Calculated properties

Compound; Symmetry; System; Method; Result; measured
tetragonal Tl2CaSnTe4; I-42m; -; r²SCAN+rVV10; "volumetric mass density 6.66 g/cm^3; E_hull (compound itself excluded from the hull) 44 meV per atom; cohesive energy 3.22 eV/atom"; -
Cs3Au3Sb2; I-43m; -; r2SCAN meta-GGA; "volumetric mass density 6.99 g/cm^3; E_hull (compound itself excluded from the hull) 187 meV per atom; cohesive energy 2.57 eV/atom"; -
orthorhombic EuCN2; Pnma; -; r²SCAN+rVV10; "volumetric mass density 5.06 g/cm^3; cohesive energy 5.89 eV/atom"; -
calcite-type FeBO3; R-3c; -; r2SCAN meta-GGA; "volumetric mass density 4.26 g/cm^3; E_hull (compound itself excluded from the hull) 1 meV per atom; cohesive energy 5.99 eV/atom"; density 4.28 g/cm³ (trigonal, 298 K, X-ray density)
rhombohedral Mn2GeIrO6; R3; -; r²SCAN+U; "volumetric mass density 7.25 g/cm^3; E_hull (compound itself excluded from the hull) 75 meV per atom; density of states at the Fermi level 0.28 per eV per atom"; -
CsPrCdTe3; Cmcm; -; DFT (PBE); "volumetric mass density 5.17 g/cm^3; E_hull (compound itself excluded from the hull) -16 meV per atom"; density 5.515 g/cm³ (orthorhombic, calculated from X-ray cell)
hexagonal Ti2ZnB2; P-6m2; -; DFT (PBE); "volumetric mass density 5.02 g/cm^3; E_hull (compound itself excluded from the hull) 65 meV per atom; cohesive energy 5.49 eV/atom; density of states at the Fermi level 0.66 per eV per atom"; -
monoclinic Li2Fe4MoO8; C2/m; -; r²SCAN+U; volumetric mass density 4.96 g/cm^3; -
cubic NaPbTiOsO6; F-43m; -; r²SCAN+rVV10; "volumetric mass density 7.98 g/cm^3; E_hull (compound itself excluded from the hull) 28 meV per atom; cohesive energy 5.50 eV/atom; density of states at the Fermi level 0.09 per eV per atom"; -
orthorhombic BaI2; -; -; r2SCAN meta-GGA; "volumetric mass density 5.01 g/cm^3; E_hull (compound itself excluded from the hull) -296 meV per atom; cohesive energy 3.61 eV/atom"; density 5.15 g/cm³ (printed as specific gravity), cohesive energy 244.8 kcal/mol (298 K)
TlHgF3; Cmcm; no spin; r²SCAN+rVV10; "volumetric mass density 8.98 g/cm^3; cohesive energy 2.90 eV/atom"; -
rhombohedral Na3Ag3W2O6F6; R-3; -; r²SCAN+rVV10; "volumetric mass density 6.11 g/cm^3; E_hull (compound itself excluded from the hull) -21 meV per atom; cohesive energy 4.83 eV/atom"; -
tetragonal Tl2MgSnSe4; P42/mcm; -; r²SCAN+rVV10; "volumetric mass density 6.38 g/cm^3; cohesive energy 3.29 eV/atom"; -
tetragonal Rb2CuCoCl6; P4/mmm; -; r²SCAN+U+rVV10; "volumetric mass density 3.65 g/cm^3; density of states at the Fermi level 0.135 per eV per atom"; -
cubic Sm2RhCd; Fm-3m; -; DFT (PBE); "volumetric mass density 8.82 g/cm^3; density of states at the Fermi level 0.72 per eV per atom"; -
orthorhombic RbU2O6; Pmc21; -; r2SCAN meta-GGA; "volumetric mass density 6.85 g/cm^3; cohesive energy 6.40 eV/atom"; -